Simulation summary

ordered Mg$_{0.25}$Zn$_{0.75}$O (#38)
functional: r2SCAN
enthalpy of formation: -1.95 eV per atom

PdCoOSe (#160), uniaxial strain ε = +0.75% along [0001]
functional: CHGNet 0.3.0 (machine-learned potential)
average volume per atom: 14.9 Å³/atom

Ba2LiScO4 (P4/mmm), -1% biaxial strain in the (001) plane
functional: RPBE
calculated E$_{g}$ (direct): 2.149 eV

LaYLu2O6 (P4/mmm)
functional: HSEsol
calculated E$_{g}$ (direct): 2.871 eV

potassium tellurate(IV) (#147), -3% (0001) biaxial strain
functional: HSE06@PBE
calculated E$_{g}$ (direct): 4.936 eV

CaCdZn$_{2}$O$_{4}$ (#38), -1.5% (010) biaxial strain
functional: PET-OMat-S+D3(BJ) (machine-learned potential)
average volume per atom: 14.9 Å³/atom

Cu2MnSnS4 (Fmm2)
functional: WC
calculated E$_{g}$: 0.00 eV
experiment: Cu2MnSnS4 (stannite, I-42m): band gap 1.59 eV (direct)

Fe$_{5}$B$_{2}$Si (#140), -0.8% (001) biaxial strain
functional: PET-OMat-S (machine-learned potential)
average volume per atom: 9.6 Å³/atom